Computed values

Nb3Si(100) [P42/n]/K3AuO(100) [Pm-3m] interface by r²SCAN+rVV10 with HSE06 band edges (remark: this method failed a lab check: a barrier's change between two metals on one substrate) → electron barrier -0.01 eV
R-3m Sb(0001) on R3m GeTe(11-20) by r²SCAN+rVV10 with HSE06 band edges (remark: this method failed a lab check: a barrier's change between two metals on one substrate) → electron barrier 0.27 eV, hole barrier 0.33 eV
film of Yb on Cd2SeTe(001) by r²SCAN with HSE06 band edges (remark: this method failed a lab check: a barrier's change between two contacts on one III–V crystal; this method failed a lab check: a barrier's change between two nitrides or other such compounds on Si or Ge) → electron barrier -0.45 eV
a-TiO1.71N0.19 on an InGaAs2 substrate by r²SCAN with hybrid band edges (remark: a learned potential made the glass; this method failed its lab check) → electron barrier 1.414 eV
Sn(100) contact to monolayer PbI2 by r²SCAN+rVV10 with HSE06 band edges (remark: this method failed a lab check: a barrier's change between two contacts, against spectra) → electron barrier -0.183 eV
Co(111) [Fm-3m]/BP(111)B [F-43m] interface by r²SCAN+rVV10 with HSE06 band edges (remark: this method failed a lab check: a barrier's change between two metals on one substrate) → electron barrier 0.97 eV, hole barrier 0.97 eV
amorphous Ti0.9Ca0.1O1.9 on GaN by r²SCAN with hybrid band edges (remark: a learned potential made the glass; this method failed a lab check: barrier for electrons) → electron barrier 0.746 eV
NiAs(10-10) [P63/mmc]/PbS(110) [Fm-3m] interface by r²SCAN+rVV10 with HSE06 band edges (remark: this method failed a lab check: a barrier's change between two metals on one substrate) → electron barrier -0.07 eV
NbP(001) [I41md]/Ba3In2O6(001) [I4/mmm] interface by r²SCAN+rVV10 with HSE06 band edges (remark: this method failed a lab check: a barrier's change between two metals on one substrate) → electron barrier 0.78 eV, hole barrier 1.33 eV
BaNb7O9(001) [P4/mmm]/PbF2(111) [Fm-3m] interface by r²SCAN+rVV10 with HSE06 band edges (remark: this method failed a lab check: a barrier's change between two metals on one substrate) → electron barrier 0.66 eV
RhSi(100) [P213]/Bi12SiO20(100) [I23] interface by r²SCAN+rVV10 with HSE06 band edges (remark: this method failed a lab check: a barrier's change between two metals on one substrate) → electron barrier 0.77 eV
film of Ba on InAlAs2(001) by r²SCAN with HSE06 band edges (remark: this method failed a lab check: a barrier's change between two contacts on one III–V crystal; this method failed a lab check: a barrier's change between two nitrides or other such compounds on Si or Ge) → electron barrier 0.46 eV, hole barrier 0.90 eV
amorphous Si1O1.22N0.52 on monolayer MoS2 by r²SCAN with hybrid band edges (remark: a learned potential made the glass; this method failed its lab check) → electron barrier 3.136 eV, hole barrier 1.351 eV
film of VRh3 on InAlAs2(001) by r²SCAN with HSE06 band edges (remark: this method failed its lab check) → electron barrier 0.52 eV, hole barrier 0.84 eV
ZrRh3(110) [Pm-3m]/Pb2ZrTiO6(110) [I4mm] [perovskite (100)] interface by r²SCAN+rVV10 with HSE06 band edges (remark: this method failed a lab check: a barrier's change between two metals on one substrate) → electron barrier 0.81 eV
a-Ti0.7Si0.3O2 on a monolayer WS2 substrate by r²SCAN with hybrid band edges (remark: a learned potential made the glass; this method failed its lab check) → electron barrier 0.658 eV
NbAu2(11-20) [P6/mmm]/PbS(100) [Fm-3m] interface by r²SCAN+rVV10 with HSE06 band edges (remark: this method failed a lab check: a barrier's change between two metals on one substrate) → electron barrier 0.05 eV
amorphous Nb2Si2O9 on 4H-SiC by r²SCAN with hybrid band edges (remark: a learned potential made the glass; this method failed a lab check: barrier for electrons) → electron barrier 0.53 eV
P21/m Ta2Se3(10-1) on Fm-3m PbS(110) by r²SCAN+rVV10 with HSE06 band edges (remark: this method failed a lab check: a barrier's change between two metals on one substrate) → electron barrier -0.08 eV
Rh(110) [Fm-3m]/Bi4Si3O12(110) [I-43d] interface by r²SCAN+rVV10 with HSE06 band edges (remark: this method failed a lab check: a barrier's change between two metals on one substrate) → electron barrier 2.16 eV
HfC(100) [Fm-3m]/Pb2ZrTiO6(100) [I4mm] [perovskite (110)] interface by r²SCAN+rVV10 with HSE06 band edges (remark: this method failed a lab check: a barrier's change between two metals on one substrate) → electron barrier 0.52 eV, hole barrier 2.59 eV
a-Al0.9Ba0.1O1.05N0.26 on a 4H-SiC substrate by r²SCAN with hybrid band edges (remark: a learned potential made the glass; this method failed a lab check: barrier for electrons) → electron barrier 0.611 eV
Fm-3m TiN(100) on Pnma PbCl2(100) by r²SCAN+rVV10 with HSE06 band edges (remark: this method failed a lab check: a barrier's change between two metals on one substrate) → electron barrier 0.20 eV
W(110)/AlPO4(10−12) by r²SCAN+rVV10 with HSE06 band edges → electron barrier 3.21 eV